Calculations on In₈GaBi₂ (Immm) with r2SCAN yield a shortest In–Ga distance of 2.97 Å, a closest In–In contact distance of 3.05 Å and a shortest In–Bi distance of 3.21 Å.

Calculations on YScW₂N₆ (C2/c) with r2SCAN yield a shortest W–N distance of 1.78 Å, a shortest Sc–N distance of 2.18 Å and a shortest Y–N distance of 2.27 Å.

Calculations on Y₂CuZn₃Al₄ (P-4m2) with r2SCAN yield a shortest Zn–Al distance of 2.43 Å, a shortest Cu–Al distance of 2.46 Å and a shortest Y–Zn distance of 3.15 Å.

Calculations on CeGaBr (P-3m1) with r2SCAN+rVV10 yield a closest Ga–Ga contact distance of 2.53 Å, a shortest Ce–Br distance of 3.05 Å and a shortest Ce–Ga distance of 3.05 Å.

Calculations on La₄MgPt (F-43m) with r2SCAN yield a shortest La–Pt distance of 2.98 Å, a closest Mg–Mg contact distance of 3.21 Å and a shortest La–Mg distance of 3.54 Å.

Calculations on Y2IrSn4 (Amm2) with r2SCAN yield a shortest Ir–Sn distance of 2.54 Å, a closest Sn–Sn contact distance of 2.92 Å and a shortest Y–Sn distance of 3.19 Å.

Calculations on Y₂Pt₃Zn (Fmmm) with r2SCAN yield a shortest Pt–Zn distance of 2.45 Å and a shortest Y–Pt distance of 3.01 Å.

With r2SCAN, we obtain for CoNi₂P (Pnma) a shortest Ni–P distance of 2.21 Å and a shortest Co–P distance of 2.28 Å.

Calculations on Fe₅Co (P-3m1) with r2SCAN yield a closest Fe–Fe contact distance of 2.45 Å and a shortest Fe–Co distance of 2.46 Å.

Calculations on Bi₂PtIrO₈ (P2/m) with r2SCAN yield a shortest Ir–O distance of 1.89 Å, a shortest Pt–O distance of 1.99 Å and a shortest Bi–O distance of 2.19 Å.

Calculations on Ra₂YPuO₆ (Fm-3m) with r2SCAN+U yield a shortest Pu–O distance of 2.14 Å, a shortest Y–O distance of 2.25 Å and a shortest Ra–O distance of 3.10 Å.

Calculations on C8H5Br3FNO (P-1) with r2SCAN+rVV10 yield a shortest H–N distance of 1.01 Å, a shortest C–H distance of 1.08 Å, a shortest C–O distance of 1.21 Å, a shortest C–F distance of 1.35 Å, a closest C–C contact distance of 1.38 Å and a shortest C–Br distance of 1.94 Å.

Calculations on HfZr₆Ti₂ (P6/mmm) with r2SCAN yield a closest Zr–Zr contact distance of 2.79 Å, a closest Hf–Hf contact distance of 3.06 Å and a closest Ti–Ti contact distance of 3.06 Å.

Calculations on Ti₂IrZn₅ (Pbam) with r2SCAN yield a shortest Ti–Ir distance of 2.59 Å and a closest Zn–Zn contact distance of 2.64 Å.

With r2SCAN, we obtain for BiMg₂GaO₆ (R3) a shortest Ga–O distance of 1.94 Å, a shortest Mg–O distance of 2.03 Å and a shortest Bi–O distance of 2.07 Å.

With r2SCAN, we obtain for Ta₆W₃Ru (P2₁/m) a shortest Ta–Ru distance of 2.73 Å, a shortest Ta–W distance of 2.75 Å and a closest Ta–Ta contact distance of 2.81 Å.

Calculations on LiAu₂Zn₂ (C2/m) with r2SCAN yield a shortest Au–Zn distance of 2.65 Å and a shortest Li–Au distance of 2.68 Å.

Calculations on Fr₃ScS₃ (C2/m) with r2SCAN+rVV10 yield a shortest Sc–S distance of 2.40 Å and a shortest Fr–S distance of 3.44 Å.

With r2SCAN, we obtain for SrNpO₂(SeO₃)₂ (P-1) a shortest Se–O distance of 1.67 Å, a shortest Np–O distance of 1.76 Å and a shortest Sr–O distance of 2.45 Å.

Calculations on SrAu5 (R32) with r2SCAN yield a closest Au–Au contact distance of 2.79 Å and a shortest Sr–Au distance of 3.07 Å.

With r2SCAN+U+rVV10, we obtain for Li₂AgMnBr₆ (P1) a shortest Mn–Br distance of 2.57 Å, a shortest Li–Br distance of 2.63 Å and a shortest Ag–Br distance of 2.67 Å.

With r2SCAN+rVV10, we obtain for HgRuF₅ (C2/c) a shortest Ru–F distance of 1.96 Å and a shortest Hg–F distance of 2.27 Å.

Calculations on Ba₂BiTeO₆ (Fm-3m) with r2SCAN yield a shortest Te–O distance of 2.04 Å, a shortest Bi–O distance of 2.30 Å and a shortest Ba–O distance of 3.07 Å.

With r2SCAN+rVV10, we obtain for CdSb₂Se₄ (C2/m) a shortest Sb–Se distance of 2.66 Å and a shortest Cd–Se distance of 2.80 Å.

Calculations on NH4TiOF3 (Pma2) with r2SCAN+rVV10 yield a shortest N–H distance of 1.02 Å, a shortest H–O distance of 1.80 Å, a shortest Ti–O distance of 1.87 Å and a shortest Ti–F distance of 1.88 Å.

Calculations on C₂H₁₂Br₄HgN₆ (C2/c) with r2SCAN+rVV10 yield a shortest N–H distance of 1.01 Å, a shortest C–N distance of 1.33 Å, a shortest H–Br distance of 2.50 Å and a shortest Hg–Br distance of 2.58 Å.

Calculations on Ru₂Rh₃Pt₄ (C2/m) with r2SCAN yield a closest Ru–Ru contact distance of 2.62 Å, a shortest Ru–Pt distance of 2.64 Å, a shortest Ru–Rh distance of 2.65 Å, a shortest Rh–Pt distance of 2.69 Å and a closest Rh–Rh contact distance of 2.69 Å.

With r2SCAN+U, we obtain for MgCoF₆ (P-31c) a shortest Co–F distance of 1.79 Å and a shortest Mg–F distance of 2.00 Å.

Calculations on ScZrAgIn (F-43m) with r2SCAN yield a shortest Sc–Ag distance of 3.02 Å, a shortest Sc–In distance of 3.02 Å and a shortest Zr–Ag distance of 3.02 Å.

Calculations on RhBi₃ (Im-3) with r2SCAN+rVV10 yield a shortest Rh–Bi distance of 2.70 Å.

Calculations on Ti₄ON (I4₁md) with r2SCAN yield a shortest Ti–N distance of 2.06 Å and a shortest Ti–O distance of 2.06 Å.

With r2SCAN+rVV10, we obtain for Zn3AsI2Cl (Pm) a shortest Zn–As distance of 2.36 Å, a shortest Zn–Cl distance of 2.50 Å and a shortest Zn–I distance of 2.59 Å.